Calculated properties

Si₄O₅N₂ film on the Si(001) substrate, added F atom (bonded to 1 Si at 1.70 Å; 0.9 Å into the Si from the interface) at a regular Si-Si bond with added F (charge -1; 1.0 Å into the Si from the interface) in a stack by HSE06 ΔSCF (remark: atoms' shifts narrowly missed their lab check; one small model of the interface; atoms move off their sites; a bond of the stack has broken) => Si-VBM-referenced F 1s binding energy E_b with single-line calibration to experiment 682.83 eV
Si₀.₅Ge₀.₅(100) with all dimers as OH–Si–Ge–H, alternating in orientation along the row, F atom (in C5H2F6O2; bonded to C; one of 6 alike) of reacted hexafluoroacetylacetone (enol) (inserted into a surface Ge-Si bond), coverage 0.82 per nm² by r²SCAN ΔSCF on r²SCAN+rVV10 geometries (remark: its lab check passed, but had no case like this; one random arrangement of the alloy; other products may be lower) => F 1s core-level binding energy (CLBE, from the surface's pre-adsorption vacuum level, aligned to one measured peak) 692.41 eV
hydroxylated (-111) surface of monoclinic HfO₂ (2.3 terminal OH/nm², 2.3 bridging OH/nm², 2.3 H₂O/nm²), F atom (bonded to Hf of the surface; accepting an H bond from O) of reacted XeF2 (split into Xe (with no bond to the surface) and 2 × F (on Hf)), coverage 0.76 per nm² by r²SCAN ΔSCF on r²SCAN+rVV10 geometries (remark: its lab check passed, but had no case like this; other products may be lower) => F 1s core-level binding energy (CLBE, from the surface's pre-adsorption vacuum level, aligned to one measured peak) 688.45 eV
bare Pt(111), F atom (bonded to Pt of the surface) of adsorbed atomic F, coverage 0.94 per nm² by PBEsol ΔSCF on r²SCAN+rVV10 geometries (remark: its lab check passed, but had no case like this) => F 1s core-level binding energy relative to E_F (calibrated against one experimental peak) 681.50 eV